DFT results

Q: What does r2SCAN give for LaAu$_2$InGe (P4/nmm)?
A: The interband contribution to ε$_2$ at 3 eV is 13 and the interband contribution to ε$_2$ at 5 eV is 6.8.

Task: estimate the r2SCAN result for YPd$_2$ZnGa$_2$ (P$\bar{3}$m1).
Answer: interband contribution to ε$_2$ at 3 eV 6.3 and interband contribution to ε$_2$ at 5 eV 6.6

Q: What does r2SCAN give for Pt$_2$Cu$_2$Au (Cmmm)?
A: The interband contribution to ε$_2$ at 3 eV is 11 and the interband contribution to ε$_2$ at 5 eV is 5.2.

Q: What does r2SCAN give for ScPd$_2$ZnAl$_2$ (P$\bar{3}$m1)?
A: The interband contribution to ε$_2$ at 3 eV is 10 and the interband contribution to ε$_2$ at 5 eV is 7.3.

Task: estimate the r2SCAN result for Ca$_2$Au$_3$Ga$_2$ (C2/m).
Answer: interband contribution to ε$_2$ at 0.5 eV 71, interband contribution to ε$_2$ at 0.75 eV 46, interband contribution to ε$_2$ at 1 eV 27, interband contribution to ε$_2$ at 1.25 eV 27, interband contribution to ε$_2$ at 1.5 eV 27 and interband contribution to ε$_2$ at 2 eV 18

Q: What does r2SCAN give for Sr$_3$PtGa$_3$Ge$_2$ (P$\bar{6}$2m)?
A: The interband contribution to ε$_2$ at 0.5 eV is 30, the interband contribution to ε$_2$ at 0.75 eV is 19, the interband contribution to ε$_2$ at 1 eV is 16, the interband contribution to ε$_2$ at 1.25 eV is 23, the interband contribution to ε$_2$ at 1.5 eV is 36 and the interband contribution to ε$_2$ at 2 eV is 25.

Q: What does r2SCAN give for HoAl$_3$ (R$\bar{3}$m)?
A: The interband contribution to ε$_2$ at 0.5 eV is 69, the interband contribution to ε$_2$ at 0.75 eV is 47, the interband contribution to ε$_2$ at 1 eV is 39, the interband contribution to ε$_2$ at 1.25 eV is 32, the interband contribution to ε$_2$ at 1.5 eV is 32 and the interband contribution to ε$_2$ at 2 eV is 32.

Q: What does r2SCAN give for NiHg4 (Im-3m)?
A: The interband contribution to ε$_2$ at 3 eV is 13 and the interband contribution to ε$_2$ at 5 eV is 3.6.